Compound; Case; Functional; Remark; Fermi contact term for ¹¹⁵In [MHz]; Principal value of A(¹¹⁵In) with the smallest magnitude [MHz]; Principal ¹¹⁵In hyperfine coupling constant of intermediate magnitude [MHz]; Largest-magnitude eigenvalue of the In-115 hyperfine matrix [MHz]
a-InGaZnO4 (cooling rate 270 K/ps); "In atom (neighbours O at 2.14, 2.16, 2.25 and 2.27 Å; nearest metal Ga at 3.06 Å; 2.02 Å from the defect) with the most spin in its sphere at an O vacancy with one H 3.7 Å away (charge 0; as H on metal; the missing O was bonded to 2 In and 1 Ga; the metals nearest to the vacant site are In at 2.0 Å, Zn at 2.2 Å, Zn at 2.6 Å, Zn at 2.7 Å and Ga at 2.9 Å)"; HSE06 on r2SCAN geometries; "not checked against measurements; a learned potential made the glass; it may ionize in a larger cell; this method's Ga and In couplings were 30 to 70% too small in two measured radicals; the isotropic part lacks core polarization"; 6331; 6258; 6261; 6473